crystal	system	method	remark	result
(111) surface of silicon with every outermost atom terminated by a single hydrogen atom	etch step (*Si)GeHCl2 + HF(g) → *SiH + GeHCl2F(g) (HF breaking the last Ge-Si back bond), A$_{cell}$ = 1.15 nm²	r2SCAN+rVV10	not checked against measurements	adsorption energy before reaction (negative if bound) -0.29 eV; reaction energy (from the separated reactants to the separated products) 0.04 eV; reaction energy (from the separated reactants to the adsorbed products, before desorption) -0.22 eV; desorption energy of the gaseous product 0.25 eV
α-cristobalite SiO2(101) with 4.9 single silanols per nm²	reaction Y-O-H* + HfCl4 → Y-O-HfCl3* + HCl (next cycle's ligand exchange; following O-H* + YCp3 → O-Y(C5H5)2* + CpH and then O-Y(C5H5)2* + H2O → O-Y(C5H5)(OH)* + CpH and then O-Y(C5H5)(OH)* + H2O → O-Y(OH)2* + CpH; the grafted Y is bonded to three O and one OH of the surface), 1.63 nm² cell	rev-vdW-DF2//r2SCAN+rVV10	not checked against measurements; a surface group had already gained or lost an atom, unlike in the equation; the starting fragment isn't quite the equation's	adsorption energy before reaction (negative if bound) -2.24 eV; reaction energy (from the separated reactants to the separated products) -0.52 eV; reaction energy (from the separated reactants to the separated products, at the best site found) -0.67 eV; reaction energy (from the separated reactants to the adsorbed products, before desorption) -1.12 eV; desorption energy of the gaseous product 0.60 eV